First-principles data

With DFT (PBEsol), we obtain for the band of the C-C stretch of CH2 bonded to C and Si (mixed with the C-C stretch of CH3 bonded to C; rock of CH3 bonded to C; one mode per cell) at the reacting site after the step O-H* + Si(nPr)(OMe)3 → O-Si(nPr)(OMe)2* + MeOH on amorphous SiO2 with 4.1 OH per nm² (1.5 nm² cell) (remark: such values missed their lab check in r2SCAN+rVV10; one small patch, and a learned potential made the glass; another conformer than in r2SCAN+rVV10; the product may have lower forms) a harmonic wavenumber of 891 cm-1.

Calculations on S_{Si}-C_{i} in diamond cubic elemental silicon (charge +1, Cs symmetry, local vibrational mode: the highest of 2) with DFT (r2SCAN) yield a harmonic wavenumber of 847 cm-1, a harmonic wavenumber (64-site cell, one k-point) of 851 cm-1, a harmonic wavenumber (³⁴S in place of ³²S at the defect's S) of 844 cm-1, a harmonic wavenumber (¹³C in place of ¹²C at the defect's C) of 820 cm-1 and a harmonic wavenumber (³⁰Si in place of ²⁸Si at a Si 1.88 Å from the defect's C) of 845 cm-1.

With DFT (PBEsol), we obtain for the band of the scissor of CH2 bonded to C and three Mo (one mode per cell) at the reacting site after the step ZnEt2 → ZnEt* + Et* on clean Mo(110) surface (A_cell = 1.1 nm²) (remark: such values missed their lab check in r2SCAN+rVV10; the product may have lower forms) a harmonic wavenumber of 1250 cm-1.